Calculated properties

1. Pb3SnS2Te2 [P4/mmm, tetragonal]: r²SCAN lattice constant a 4.430 Å, lattice constant c 12.48 Å, density 7.183 g/cm³, mean distance to the nearest neighbour 3.102 Å
2. Fe4GeSi3 [R3, rhombohedral], (0001)-plane biaxial strain: +1%: SCAN calculated smallest direct gap 0.407 eV
3. YbPd2Pb2 intermetallic [I4/mmm, tetragonal], external pressure of 1.5 GPa: GGA-PBEsol lattice constant a 4.888 Å, lattice constant c 9.940 Å, density 11.19 g/cm³, mean distance to the nearest neighbour 2.825 Å, shortest distance from Pb to its first shell of neighbours 2.660 Å, longest distance from Pb to its first shell of neighbours 2.871 Å
4. tungsten molybdenum selenide WMoSe4 [Pm, monoclinic]: PBE+D3(BJ) density 8.138 g/cm³, mean distance to the nearest neighbour 2.542 Å, lattice constant a 5.917 Å, lattice constant b 3.278 Å, lattice constant c 12.53 Å, β of the conventional cell 90.00 °